DFT results

| compound | system | functional | remark | result |
|---|---|---|---|---|
| bare GaAs(110) | O atom (bonded to Ru, and to As and Ga of the surface) of intact adsorbed RuO4, coverage 0.74 per nm² | r2SCAN ΔSCF on r2SCAN+rVV10 geometries | not checked against measurements; partly dissociated, with a bond stretched by over 18%; a bond of the surface opens | ΔBE_initial(O 1s) vs. O bonded to Ru in RuO4(g) -1.13 eV |
| 8-formula-unit perovskite BaZrO3 cell containing 2 Sc in place of Zr and 1 vacant O site | most stable configuration found, relaxed to zero stress, Amm2, a_pc ≤ b_pc ≤ c_pc | DFT (LDA) | not checked against measurements; functionals disagree on whether it's polar; includes local shifts around the defects | mean Zr polar displacement ⟨u_a⟩ 0.007 Å; mean polar off-centring of zirconium along the b axis 0.007 Å; average polar displacement of Zr along c 0.000 Å |
| bare ZrN(100) | ordered monolayer of the carboxylic acid C19H38O2 (R-COOH → RCOO* + ½ H2, R = octadecyl), 3.18 molecules per nm², 1 per cell | rev-vdW-DF2 | not checked against measurements | average reaction energy per adsorbate (uncoated surface and gas as reference, negative = favourable) -4.26 eV; monolayer formation energy per unit area from the uncoated surface and the gas (negative if favourable) -13.6 eV/nm²; φ (uncoated substrate) 2.73 eV |
| reaction SiHCl3* → SiCl3* + H* on Si-terminated tetragonal MoSi2(112) precovered with 1.8 C6H6 per nm² | slab area 1.65 × 10⁻¹⁴ cm² per cell | rev-vdW-DF2 | this method missed its lab check on clean surfaces' barriers; any barrier to entering the layer is left out; only an estimate, as no saddle converged | E_TS − E(gas-phase reactant) -0.11 eV |